AM05 run on Y2CrAlO6 in P4/mmm (remark: not the ground state) finished: magnetic moment per atom = 0.3 μB/atom
PBEsol run on PtNi7 in P-6m2, -2.4% biaxial strain in the (0001) plane finished: magnetic moment per atom = 0.6 μB/atom
PBEsol run on CaLa₂MnO₆ in R3̄ finished: magnetic moment per atom = 0.3 μB/atom
HISS run on AlCo₂Cu in P4mm finished: magnetic moment per atom = 0.9 μB/atom
LDA run on ordered MnSe₀.₅Te₀.₅ in Cm finished: magnetic moment per atom = 0.0 μB/atom
r2SCAN run on FePbSn in Ima2, moments aligned ferromagnetically finished: magnetic moment per atom = 0.9 μB/atom
PBEsol run on KMnSb in P4/nmm finished: magnetic moment per atom = 0.0 μB/atom
PBEsol run on Co₄NbTi₃ in R3̄m finished: magnetic moment per atom = 0.1 μB/atom